Crystal  Case  Theory  Remark  Result
α-quartz SiO<sub>2</sub>(10-10) with 7.6 vicinal silanols per 100 Å²  etch step (*O)3SiF + HF(g) + HF(g) → (*O)2SiF2 + *OH + HF(g) (HF breaking the Si-O back bond, with a second HF as the proton's relay), 1.31 nm² cell  rev-vdW-DF2//r²SCAN+rVV10  not checked against measurements; the reference surface relaxed to a lower form  total binding energy of the two coadsorbed reactants relative to the free molecules and surface (negative if bound) -1.23 eV; energy of the separated products relative to the separated reactants 0.19 eV; energy of reaction for the most favourable site examined, with reactants and products at infinite separation -0.30 eV; relative energy of the adsorbed product state (separated reactants = 0) -0.08 eV
β-Si3N4(0001) with 6.0 NH2 and 6.0 NH per nm²  etch step (*N)2HfF2 + HF(g) + H2O(g) → (*N)HfF3 + *NH + H2O(g) (HF breaking the Hf-N back bond, with H2O as the proton's relay; once the site has reacted with 1 HF; Hf in place of the reacting Si atom; the site also has a dative bond to *NH; the site also has a dative bond to *NH2), 1.50 nm² cell  RPBE//r²SCAN+rVV10  not checked against measurements; a proton is already shared or passed in the adsorbed state  total binding energy of the two coadsorbed reactants relative to the free molecules and surface (negative if bound) -0.71 eV
germanium (100)-(2×1) whose dimers each hold one SH and one hydrogen, with all SH on the same side of the row  etch step (*Ge)2(*GeH)Ge(SH) + HF(g) + H2O(g) → (*Ge)2(*GeH)GeF + H2O(g) + H2S(g) (HF replacing SH, with H2O as the proton's relay), at a site where one Ge atom starts bonded to S at 2.26, Ge at 2.45, Ge at 2.46, Ge at 2.50 Å, 1.28 nm² cell  ωB97M-V//r²SCAN+rVV10  not checked against measurements  total binding energy of the two co-adsorbed molecules before reaction (negative if bound) -1.06 eV; net reaction energy including product desorption, relative to the separated reactants 0.21 eV; energy of reaction at the most favorable site found, from isolated reactants to desorbed products 0.14 eV; reaction energy with products still adsorbed, relative to the separated reactants -0.03 eV; total desorption energy of both volatile products 0.24 eV
Si<sub>0.5</sub>Ge<sub>0.5</sub>(100): OH on each dimer Si, H on each dimer Ge, on alternate sides of the row  etch step (*Ge)(*GeH)(*Si)Si(OH) + HF(g) + HF(g) → (*Ge)(*GeH)(*Si)SiF + HF(g) + H2O(g) (HF replacing OH, with a second HF as the proton's relay), at a site where one Si atom starts bonded to O at 1.66, Si at 2.37, Ge at 2.39, Ge at 2.46 Å, 1.22 nm² cell  HSE06-D3(BJ)//r²SCAN+rVV10  not checked against measurements; one random arrangement of the alloy  total binding energy of the two co-adsorbed molecules before reaction (negative if bound) -1.05 eV; net reaction energy including product desorption, relative to the separated reactants -0.36 eV; reaction energy with products still adsorbed, relative to the separated reactants -1.13 eV; total desorption energy of both volatile products 0.77 eV